Simulation summary

1. tetragonal SmOBr (samarium oxide bromide) in P4/nmm, (100) surface plane, 3.9 Å film: PBEsol+SOC calculated electronic band gap 0.0 eV
2. tetragonal Zr₃Fe in P4/mmm: PBEsol+DMFT calculated electronic band gap 0.0 eV
3. CdHfN2 in P3m1: AK13 calculated electronic band gap 1.7 eV
4. trigonal TiNbCAs in P-3m1, (11-20) surface plane, 4.9 Å film: DFT (PBEsol) calculated electronic band gap 0.0 eV
5. HgAlGaSe2 in C2/m: HSE06 hybrid DFT calculated electronic band gap 1.9 eV
6. tetragonal CaRhSb₂ in P4/nmm: v2-sregTM calculated electronic band gap 0.0 eV
7. tetragonal Hf₃Te in I-4: r2SCAN meta-GGA calculated electronic band gap 0.0 eV
8. tetragonal Ta₅Nb₄Pt in P4/mmm: OFR2 calculated electronic band gap 0.0 eV
9. TiTaC2 in P-3m1, (10-10) surface, 6.3 Å film: HSE06 hybrid DFT calculated electronic band gap 0.0 eV
10. Hg3Zn2Te5 in C2, (100) surface, 5.0 Å film: vdW-DF3-opt2 calculated electronic band gap 1.6 eV
11. monoclinic Ti₂Sn₃S₄Se₆ in Cm, freestanding sheet, 1 layer: HISS calculated electronic band gap 1.3 eV
12. monoclinic Rb₂TaF₂Br₄ in C2/m: HSE06 hybrid DFT calculated electronic band gap 0.0 eV
13. monoclinic La₄N₂O₃ in C2/m, (010) surface plane, 7.3 Å film: HSE12 calculated electronic band gap 2.6 eV
14. Mg6La2Ge3, (10-10) film, about 7 Å thick (on the ordered crystal's own axes), with Sn for the outermost Ge: HSE06 hybrid DFT calculated electronic band gap 0.0 eV
15. tetragonal NbPd₂Al₃ in P4/mmm, (101) surface plane, 11.3 Å film: MS-PBEl calculated electronic band gap 0.0 eV
16. rhombohedral NiCuSn₆ in R-3, (10-10) surface plane, 8.9 Å film: HSE06 hybrid DFT calculated electronic band gap 0.0 eV
17. orthorhombic lanthanum orthotantalate, (110) surface plane, 3.8 Å film: HSE06 hybrid DFT calculated electronic band gap 5.6 eV
18. rhombohedral W₄Mo₃ in R3m: HSE06 hybrid DFT calculated electronic band gap 0.0 eV
19. Cu2NiO3 in Pmmn, (010) surface, 4.7 Å film: HSEsol (remark: not the ground state) calculated electronic band gap 0.0 eV
20. tetragonal HfAg₈ in I4/mmm: r2SCAN meta-GGA calculated electronic band gap 0.0 eV
21. orthorhombic In₄Al₂B₂Sb₅As₃ in Imm2: DFT (PBEsol) calculated electronic band gap 0.0 eV
22. BeZnSn2As4 in I-4, (100) surface, 5.7 Å film: HISS+SOC calculated electronic band gap 1.1 eV
23. monoclinic Hf₂Ta₃Si₄ in P2₁/c, (100) surface plane, 12.8 Å film: HSE06 hybrid DFT calculated electronic band gap 0.0 eV
24. hexagonal Be₂Ru in P6₃/mmc, (10-10) surface plane, 7.5 Å film: MS-PBEl calculated electronic band gap 0.0 eV; vs lab value: bulk Be2Ru (phase not stated): band gap = 0 eV (a metal, no gap)
25. cubic ordered Si₀.₅Sn₀.₅ in I2₁3, (001) surface plane, 14.3 Å film, hydrogen-capped: HSEsol calculated electronic band gap 0.0 eV
26. triclinic MgPb₃Te₃Se in P1: HSE06 hybrid DFT calculated electronic band gap 1.0 eV
27. monoclinic Pb₃SSe₂ in C2/m: rSCAN calculated electronic band gap 0.6 eV
28. MnNi4Ge in C2/m, (100) surface, 7.5 Å film: HSEsol calculated electronic band gap 0.0 eV
29. trigonal Co₂NiSi₃ in P-3m1, (10-10) surface plane, 13.5 Å film: r2SCAN+rVV10 calculated electronic band gap 0.0 eV
30. orthorhombic InCu₃O₂ in Cmce: HSE06 hybrid DFT calculated electronic band gap 0.2 eV
31. AgCuF3 in Pnma, (100) surface, 8.3 Å film: HSE06 hybrid DFT (remark: doubtful: the cells may differ in a second way, such as a distortion that only some of them made, so their differences needn't come from the stated change) calculated electronic band gap 2.8 eV
32. BaGaAl in P4/nmm: SCAN+rVV10 calculated electronic band gap 0.0 eV